Compound	System	Theory	Remark	IS energy referenced to the separated reactants, neutral site and gas-phase HF [eV]	Apparent reaction barrier measured from the isolated neutral site and gaseous HF [eV]
V_O near the orthorhombic Hf0.5Zr0.5O2(100)/amorphous SiO2 interface	1.8 Å into the amorphous SiO2 from interface 1, total charge 0, reaction: Si-Si + HF → Si-F + H-Si	RPBE	one path at one site in one model; an end point may not be fully relaxed; may include a change elsewhere in the stack; not checked against measurements	0.12	1.85